DFT results

monoclinic Co4NiRuCu2 (No. 10) was studied in PET-OMat-S (machine-learned potential), where its formation enthalpy equals 0.2 eV atom⁻¹.

trigonal TiWC (No. 156) was studied in MS2 (remark: doubtful: it includes the strain energy of another functional's geometry), where its formation enthalpy equals -0.4 eV atom⁻¹.

Within DFT (PBEsol), rock-salt CsBr (No. 225) is found to have a formation enthalpy of -1.9 eV atom⁻¹. Measurements on CsBr (CsCl type, Pm-3m) find a formation enthalpy of -94.3 kcal/mol (298 K).

rhombohedral SnHgSTe (No. 160) was studied in DFT (PBEsol), where its formation enthalpy equals -0.1 eV atom⁻¹.

cubic ScPb2PS6 (No. 225) was studied in SCAN (remark: doubtful: it includes the strain energy of another functional's geometry), where its formation enthalpy equals -0.5 eV atom⁻¹.

hexagonal HfFePd (No. 190) was studied in DFT (PBE), where its formation enthalpy equals -0.2 eV atom⁻¹.

Within rev-vdW-DF2, trigonal Ge2Al2Te5 (No. 164) is found to have a formation enthalpy of -0.3 eV atom⁻¹.

monoclinic ordered Ga2S1.5Te1.5 (No. 12) was studied in DFT-LDA (remark: doubtful: it includes the strain energy of another functional's geometry), where its formation enthalpy equals -0.4 eV atom⁻¹.

Within MACE-MPA-0 (machine-learned potential), pyrochlore Lu2Hf2O7 (Fd-3m) is found to have a formation enthalpy of -3.7 eV atom⁻¹.

Within rev-vdW-DF2, trigonal TaNb3S4Se4 (No. 156) (remark: doubtful: it includes the strain energy of another functional's geometry) is found to have a formation enthalpy of -1.0 eV atom⁻¹.

Within DFT (PBEsol), CuPt-ordered InP0.5As0.5 (No. 160) is found to have a formation enthalpy of -0.2 eV atom⁻¹.

trigonal GaB3N2As2 (No. 156) was studied in DFT-LDA (remark: doubtful: it includes the strain energy of another functional's geometry), where its formation enthalpy equals 0.4 eV atom⁻¹.